Compound, Case, Functional, Remark, Result
clean (100)-oriented TiN surface, "reaction C5HF6O2* + H2 → Hhfac + H* at a full inhibitor layer of hexafluoroacetylacetone (enol) (bound by Hhfac → C5HO2F6* + ½ H2; 2.8 per nm²), slab cell with a surface area of 1.78 nm²", rev-vdW-DF2//r2SCAN+rVV10, r2SCAN+rVV10 missed its lab check on layers' densities and losses; a higher saddle may lie on the way; an unconfirmed saddle; its electronic state is in doubt, reaction barrier from the adsorbed state 1.58 eV; saddle-point energy relative to the isolated reactants 1.41 eV
a-HfO2 with an OH site density of 6.7 sites/nm², "reaction OH* + BuSH → SBu* + H2O (BuSH = butanethiol), slab cell with a surface area of 1.19 nm²", r2SCAN+rVV10, this method missed its lab check on barriers; one patch of a glass that a learned potential made, reaction barrier from the adsorbed state 0.59 eV; saddle-point energy relative to the isolated reactants -0.52 eV
"dehydrated a-SiO2 (1.4 free OH nm⁻², strained and exposed Si)", "reaction [C6H5N]H* + Ru(EtCp)2 → [C6H5N]Ru(EtCp)* + EtCpH (Ru(EtCp)2 = bis(ethylcyclopentadienyl)ruthenium) at a full inhibitor layer of aniline (bound by aniline → C6H6N* + H*; 1.4 per nm²), less one molecule per cell,, slab cell with a surface area of 1.45 nm²", optB88-vdW//r2SCAN+rVV10, not checked against measurements; crowded by its periodic images; one patch of a glass that a learned potential made; the slab has a lower form, reaction barrier from the adsorbed state 2.92 eV